Pd3TlH (#221) by r²SCAN => calculated energy band gap 0.00 eV
Cs2MnAuBr6 (#139) by HSE => calculated energy band gap 0.88 eV
Y2Ni4SnGe3 (P-4m2) by r²SCAN => calculated energy band gap 0.00 eV
Cs3CoCl5 (#140) by r2SCAN+U+rVV10 => calculated energy band gap 3.59 eV